First-principles data

| Formula | System | Theory | Remark | log10 of the forward rate constant in s⁻¹ at 200 °C | log10 of the forward rate constant in s⁻¹ at 300 °C | log10 of the forward rate constant in s⁻¹ at 400 °C |
|---|---|---|---|---|---|---|
| dissociation of adsorbed RuO3 into adsorbed RuO2 and O on C-precovered Ru(0001) (3.9 C atoms per nm²) | 1.02 nm² cell | harmonic transition-state theory on RPBE//rev-vdW-DF2 | the layer rearranges into a higher form than its reference, and a lower one may exist; an adsorbed state may be short-lived; the search may have missed a lower arrangement of the layer | 13.0 | 13.1 | 13.1 |
| dissociation of adsorbed MoCl5 into adsorbed MoCl4 and Cl on H-precovered Mo(110) (5.3 H atoms per nm²) | 1.12 nm² cell | harmonic transition-state theory on rev-vdW-DF2 | this method missed its lab check on clean surfaces' barriers; it may split as it lands; may be too fast, as any rise to the separated fragments isn't counted; further bonds break past the saddle | 12.4 | 12.4 | 12.3 |